Crystal, Space group, Case, Theory, Remark, Result
rhombohedral Al1 Pb1 Rh4 Zr2, "R3̄m, rhombohedral", -, DFT (r2SCAN), -, density of states within about 0.4 eV of the Fermi level 0.540 states/eV per atom
In2GaAl2P5, Cm, "(010) surface, 8.0 Å film", HSE06@PBE, -, ionization potential 5.9 eV
monoclinic O4 P1 Sb1, "P2₁/m, monoclinic", "(010)-oriented surface, 14.6 Å thin film", DFT (r2SCAN), -, ionization potential 7.1 eV
rhombohedral Bi1 Fe1 La1 O6 Sc1, "R3, rhombohedral", -, AM05+U, not the ground state, hole mass (harmonic mean over directions) 1.821 m_e; largest spin moment on one atom 4.256 μB